Calculations on tetragonal AlTa4Ge [No. 97] with r2SCAN meta-GGA yield a bulk modulus K of 204 GPa.
Calculations on monoclinic ordered CuBr0.5Cl1.5 [No. 12] with r2SCAN+U+rVV10 yield an average Bader volume per Cu atom of 11.2 Å3, an average Bader volume per Br atom of 29.6 Å3 and an average Bader volume per Cl atom of 26.7 Å3.
Calculations on triclinic ordered PbZr0.75Ti0.25O3 [No. 1] with r2SCAN meta-GGA yield an electron density-of-states effective mass of 2.7 mₑ, a conduction-band effective DOS at room temperature of 1.1e+20 per cm³, an energy separation to the next conduction band of 0.07 eV, an effective mass of a hole (m*_h) of 0.88 mₑ, a hole DOS effective mass of 1.3 mₑ and an effective DOS N_v (T = 300 K) of 3.7e+19 per cm³.
With r2SCAN meta-GGA, we obtain for TbPtGe2 [Immm] an interband ε_2 at 3 eV of 15 and an interband ε_2 at 5 eV of 10.